Computed values

## wurtzite GaN [P63mc], defect pair of sulfur at the nitrogen position and manganese at the gallium position, charge 0, spin 5/2, about Cs symmetry, nucleus: Ga with 4 N at 1.91 to 1.96 Å, 3.02 Å from the atom with the most spin, mean of 2 alike
r2SCAN on HSE06 geometries results
remark: the isotropic part lacks core polarization; in a test radical the isotropic part was over 25% off the all-electron value
isotropic hf interaction constant a of ⁶⁹Ga: 7.66 MHz
Ga-69 dipolar hyperfine constant A_dip (A∥ = A_iso + 2A_dip): 0.59 MHz